- trigonal ordered Hg<sub>0.5</sub>Zn<sub>0.5</sub>S [P3m1]: PET-OMAD-S+D3(BJ) (machine-learned potential) (remark: without LO-TO splitting) highest zone-center phonon frequency 340 cm-1
- tetragonal BeSO<sub>4</sub> [I-4], P = 4 GPa: DFT (PBE) computed band gap 7.16 eV
- hexagonal Li<sub>2</sub>Fe<sub>3</sub>TeO<sub>8</sub> [P6<sub>3</sub>mc], ε<sub>biax</sub> = +2.25% in the (0001) plane, all other strains zero: DFT (PBE) mean distance to the nearest neighbour 1.989 Å, shortest distance from Fe to its first shell of neighbours 1.983 Å, longest distance from Fe to its first shell of neighbours 2.173 Å
- hexagonal InB<sub>5</sub>N<sub>6</sub> [P-6m2]: rVV10 (remark: doubtful) density of states within about 0.4 eV of the Fermi level 0.100 states/eV per atom